First-principles data

[rSCAN] As3Cd2CsMg2 in Pmmm, orthorhombic: electron band mass = 0.13 mₑ
[MS1] BaSSrTe in R3m, rhombohedral: electron band mass = 0.42 mₑ
[r²SCAN] SbVO4 in Cmc21 (remark: doubtful): electron band mass = 2.27 mₑ
[PBEsol] BaO6PbSn2 in Amm2, orthorhombic, +1% (001) biaxial strain: electron band mass = 0.37 mₑ